{"compound": "Sn4Si3GeO16", "space_group": "Pmm2, no. 25", "method": "GGA-PBE", "average distance between Si and its 6 nearest neighbours [Å]": 1.863}
{"compound": "PtPdSiGe", "space_group": "Pmc21, no. 26", "method": "GGA-PBEsol", "average distance between Si and its 6 nearest neighbours [Å]": 2.537}
{"compound": "Ti3SiO8", "space_group": "C222, no. 21", "method": "GGA-PBEsol", "average distance between Si and its 6 nearest neighbours [Å]": 1.801}
{"compound": "SnSiO4", "space_group": "Pnc2, no. 30", "method": "r²SCAN", "average distance between Si and its 6 nearest neighbours [Å]": 1.852}
{"compound": "Nb2Ta3Si2C3", "space_group": "Imm2, no. 44", "method": "GGA-PBEsol", "average distance between Si and its 6 nearest neighbours [Å]": 2.464}
{"compound": "Nb3Zr2Si2N3", "space_group": "Cm, no. 8", "method": "GGA-PBEsol", "average distance between Si and its 6 nearest neighbours [Å]": 2.657}
{"compound": "SnMg4SiGe2O12", "space_group": "P1, no. 1", "method": "GGA-PBEsol", "average distance between Si and its 6 nearest neighbours [Å]": 1.879}
{"compound": "SnPb2SiCl12", "space_group": "C2, no. 5", "method": "PBE+D3(BJ)", "average distance between Si and its 6 nearest neighbours [Å]": 2.241, "average distance between Sn and its 6 nearest neighbours [Å]": 2.472}
{"compound": "Fe3Mn3HfSi6", "space_group": "P2, no. 3", "method": "GGA-PBEsol", "remark": "not the ground state", "average distance between Si and its 6 nearest neighbours [Å]": 2.429}
{"compound": "Sn2SiGeO8", "space_group": "Pm, no. 6", "method": "GGA-PBEsol", "average distance between Si and its 6 nearest neighbours [Å]": 1.847, "average distance between Ge and its 6 nearest neighbours [Å]": 1.922}
{"compound": "SnSi3O8", "space_group": "C2/m, no. 12", "method": "GGA-PBEsol", "average distance between Si and its 6 nearest neighbours [Å]": 1.810}
{"compound": "Si3GeO8", "space_group": "C2/m", "method": "GGA-PBE", "average distance between Si and its 6 nearest neighbours [Å]": 1.811}
{"compound": "Ta6B4AlSi", "space_group": "C2/m, no. 12", "method": "LDA", "average distance between Si and its 6 nearest neighbours [Å]": 2.747, "average distance between Al and its 6 nearest neighbours [Å]": 2.769}
{"compound": "Zn3SiGe2N6", "space_group": "C2/m", "method": "GGA-PBEsol", "average distance between Si and its 6 nearest neighbours [Å]": 1.936, "average distance between Ge and its 6 nearest neighbours [Å]": 2.023}
{"compound": "Hf2SiGeO8", "space_group": "C222, no. 21", "method": "GGA-PBE", "average distance between Si and its 6 nearest neighbours [Å]": 1.848}
{"compound": "SnHfSi2O8", "space_group": "Cm, no. 8", "method": "GGA-PBE", "average distance between Si and its 6 nearest neighbours [Å]": 1.827}
{"compound": "Tl6SiGeF14", "space_group": "Cmmm", "method": "r²SCAN", "average distance between Si and its 6 nearest neighbours [Å]": 1.700}
{"compound": "HfSiSn2O8", "space_group": "Immm", "method": "GGA-PBE", "average distance between Si and its 6 nearest neighbours [Å]": 1.865}